r2SCAN run on BaPb(BO3)2(10-14) surface in R-3 finished: surface energy per unit area = 0.6 J/m^2
r2SCAN run on Li6Er(BO3)3 in P2_1/c finished: bulk modulus K = 87 GPa